Computed values

Calculations on the band of the rock of CH3 bonded to Si (the 3rd highest in wavenumber of 3 such; one mode per cell) at the reacting site after the step O-H* + SiMe3(NMe2) → O-SiMe3* + HNMe2 on α-quartz SiO2(0001) with 9.7 geminal silanols per nm² (1.4 nm² cell) with PBEsol (remark: not checked against measurements; the product may have lower forms; rough, from few k-points) yield an infrared intensity (per cell, summed over both in-plane directions) of 110 km/mol.